DFT results

Fe2Zn (Fd-3m, cubic) by PBE → ΔHf 0.2 eV/atom
BaCo3O6 (R-3, rhombohedral) by r2SCAN+U → magnetic moment per atom 0.0 μ_B/atom
CsRbAg2H4 (I-4, tetragonal) by DD-RSH-CAM with spin-orbit coupling → calculated DD-RSH-CAM minimum direct gap minus fundamental gap 0.21 eV
WOs (P4/mmm, tetragonal) by r2SCAN → V/N 15 Å³/atom
Li2LuTl (Fm-3m) by r2SCAN → magnetic moment per atom 0.0 μ_B/atom
HfZrTi4 (P6mm, hexagonal) by r2SCAN → ΔHf 0.0 eV/atom
FeF3 (Im-3) by r2SCAN+U → calculated lowest direct bandgap 4.22 eV
CuNiF6 (R-3), element: Li by r2SCAN+U → interstitial lithium storage capacity 110 mAh/g
KSmPdO3 (C2/m, monoclinic) by PBE → mass density 6.01 g/cm3, energy relative to the most stable decomposition products 23 meV per atom
Sr2Fe4Cr2O11 (P1, triclinic) by r2SCAN+U → mass density 4.45 g/cm3, energy relative to the most stable decomposition products 19 meV per atom
Cs3GdI6 (P-31c, trigonal) by PBE → ΔHf -1.5 eV/atom
Rb2CeO3 (C2/m, monoclinic) by r2SCAN+rVV10 → mass density 5.27 g/cm3, energy relative to the most stable decomposition products -93 meV per atom, cohesion energy 5.04 eV/atom [experiment: Rb2CeO3 (high-temperature, α-NaFeO2 type, R-3m): density 4.94 g/cm³ (powder)]
NbSeBr3 (P2/c, monoclinic) by r2SCAN → mass density 4.48 g/cm3, energy relative to the most stable decomposition products -7 meV per atom, cohesion energy 3.59 eV/atom
iron monoxide (P42/mmc, tetragonal) by HSE06 → calculated lowest direct bandgap 1.79 eV, mass density 4.93 g/cm3 [experiment: FeO (wüstite, NaCl type, Fm-3m): density 5.7 g/cm³ (iron-deficient Fe1-xO)]
NbS2Br2 (C2/m, monoclinic) by HSE06+D3 → calculated band gap 2.3 eV
ordered SnSe0.5S0.5 (Pmc21, orthorhombic) by r2SCAN+rVV10 → magnetic moment per atom 0.0 μ_B/atom